We ran r²SCAN on Ti2Ru3RhAl2 (P4/mmm) (+1% biaxial strain in the (001) plane) and found that its volume is 14.1 Å³ per atom.

We ran GGA-PBEsol on ordered Ta0.25Nb0.75S2 (C2/m) (at 5 GPa) and found that its volume is 17.7 Å³ per atom.

When Tl2PbSnIBr5 (Pmmm) is calculated with MACE-MPA-0 (machine-learned potential), the lowest optical phonon at the zone centre (negative if imaginary) is -51.48 cm⁻¹.

We ran PBE+D3(BJ) on ReSTe (P-3m1) and found that its density of states within about 0.2 eV of the Fermi level is 0.672 states/eV per atom, its shear modulus (Hill average) is 16.38 GPa, its Young's modulus (Hill average) is 44.74 GPa, its elastic constant C11 is 143.2 GPa, its elastic constant C12 is 16.29 GPa and its elastic constant C13 is 30.36 GPa.

When CaTlInN2 (Cm) is calculated with GGA-PBEsol, the volume is 16.1 Å³ per atom.

We ran GGA-PBEsol on Mg2AsCl (P3m1) (remark: doubtful) and found that its mean electronic relative permittivity is 6.175.

When BaSnO2 (P4mm) (-2.25% biaxial strain in the (001) plane) is calculated with GW (G0W0 from PBE), the calculated band gap is 1.77 eV.

When In2Ga3AlP6 (Cm) is calculated with GGA-PBE, the calculated band gap is 1.28 eV.

When LiRuN (P6_3mc) is calculated with TPSS, the bulk modulus is 102 GPa.

When ordered Hf2TiSi0.5Ge0.5O8 (P-4m2) is calculated with PET-OMat-S (machine-learned potential), the lowest optical phonon at the zone centre (negative if imaginary) is 71.03 cm⁻¹.

We ran GGA-PBE on HfCo6Zn5Ga (P-6m2) and found that its magnetic moment is 0.00 μB per atom.

We ran GGA-PBEsol on La2Ni2In (P4/mbm) (+3% shear strain between [110] and [001]) and found that its density of states within about 0.2 eV of the Fermi level is 0.662 states/eV per atom, its energy relative to the unstrained cell is 2.504 meV/atom and its shear stress is 1.236 GPa.